{"compound": "Pb2Pd2Yb", "space_group": "I4/mmm, No. 139", "system": "pressurized to 3 GPa", "method": "r2SCAN meta-GGA", "volume per atom [Å³ per atom]": 23.8}
{"compound": "CdSnS2", "space_group": "Pm, No. 6", "system": "using the SnZnS2 cell parameters", "method": "rVV10", "remark": "without LO-TO splitting", "highest Γ-point phonon frequency [1/cm]": 275}
{"compound": "ordered AlAs0.5Sb0.5", "space_group": "P-4m2, No. 115", "system": "uniaxial strain ∥ [110]: +2%", "method": "DFT (PBEsol)", "unit cell dimension a [Å]": 4.213, "lattice parameter c [Å]": 5.879, "calculated density [g/cm^3]": 3.990, "mean nearest-neighbor separation [Å]": 2.539, "min. Sb–1NN distance [Å]": 2.633, "distance from antimony to the furthest atom in its first coordination sphere [Å]": 2.633}
{"compound": "NbMoC2", "space_group": "Pmm2", "system": "+1% biaxial strain in the (001) plane", "method": "r2SCAN meta-GGA", "distance from carbon to the furthest atom in its first coordination sphere [Å]": 2.276, "perpendicular strain ε⊥ along the (001) normal [%]": -0.670}
{"compound": "V3O7F", "space_group": "Cmmm, No. 65", "method": "r2SCAN meta-GGA", "largest atomic spin magnetic moment [μ_B]": 0.000}
{"compound": "ordered Hf0.5Ti0.5S2", "system": "ultrathin sheet", "method": "DFT (PBEsol)", "ionization potential (IP) [eV]": 6.10}
{"compound": "ordered In0.75Ga0.25As", "space_group": "Pmm2, No. 25", "system": "under biaxial strain of -1% in the (001) plane", "method": "SevenNet-0 (machine-learned potential)", "volume per atom [Å³ per atom]": 27.8}
{"compound": "CrNiBa2O6", "space_group": "P4/mmm, No. 123", "method": "CHGNet 0.3.0 (machine-learned potential)", "remark": "doubtful: it relaxed to a cell whose proportions differ from the given one's by over 8%", "softest optical mode frequency at q = 0 (negative if unstable) [1/cm]": -208.1}
{"compound": "NiPtFe2", "space_group": "Pmmm, No. 47", "system": "using the Ru2PtNi cell parameters", "method": "r2SCAN meta-GGA", "mean nearest-neighbor separation [Å]": 2.562, "mean Fe-site bond distance (CN = 12) [Å]": 2.662}
{"compound": "In3GaO6", "space_group": "R3", "system": "+2.25% shear strain between [0001] and [11-20]", "method": "TPSS", "theoretical lowest direct band-gap energy E_dir [eV]": 1.325}
{"compound": "Sn2NiCu3Ag2", "space_group": "Amm2, No. 38", "system": "under biaxial strain of +2% in the (001) plane", "method": "CHGNet 0.3.0 (machine-learned potential)", "E(ε) − E(0) [meV/atom]": 2.252, "mean in-plane stress σ∥ (positive = tensile) [GPa]": 0.949}
{"compound": "WNbCo4", "space_group": "F-43m", "method": "DFT (PBEsol)", "volume per atom [Å³ per atom]": 11.9}